{"compound": "Ca5Ga2Sb6", "space_group": "Pbam", "system": "(110) surface", "method": "r2SCAN", "electron work function [eV]": 4.7}
{"compound": "In₃Li₂Ge₃", "space_group": "Imm2", "system": "(110)-oriented surface", "method": "r2SCAN", "electron work function [eV]": 3.9}
{"compound": "AlRuCoTi", "space_group": "F4̄3m", "system": "(110)-oriented surface, nonmagnetic calculation", "method": "PBEsol", "electron work function [eV]": 4.6}
{"compound": "Y₃SbTe₂", "space_group": "Immm", "system": "(010)-oriented surface", "method": "r²SCAN+rVV10", "electron work function [eV]": 3.1}
{"compound": "Be₂Ni₂P", "space_group": "P3̄m1", "system": "(011̄1)-oriented surface, nonmagnetic calculation", "method": "r2SCAN", "electron work function [eV]": 5.1}
{"compound": "NdNiGe2", "space_group": "Cmcm", "system": "(131) surface, no spin", "method": "r2SCAN", "electron work function [eV]": 3.9}
{"compound": "Ta₂YC₃", "space_group": "P3̄m1", "system": "(011̄2)-oriented surface", "method": "r2SCAN", "electron work function [eV]": 3.4}
{"compound": "ordered Hf₀.₅Ti₀.₅Nb₂", "space_group": "P4/mmm", "system": "(103)-oriented surface", "method": "r2SCAN", "electron work function [eV]": 4.5}
{"compound": "RhFe₃", "space_group": "I4/mmm", "system": "(102)-oriented surface", "method": "r2SCAN", "electron work function [eV]": 4.1}
{"compound": "SrLiO", "space_group": "P4/nmm", "system": "(110)-oriented surface", "method": "r2SCAN", "electron work function [eV]": 2.1}
{"compound": "LuS₂", "space_group": "P4/nmm", "system": "(110)-oriented surface", "method": "r²SCAN+rVV10", "electron work function [eV]": 4.2}
{"compound": "Zr₂ScYN₄", "space_group": "R3̄m", "system": "(011̄8)-oriented surface", "method": "r2SCAN", "electron work function [eV]": 1.8}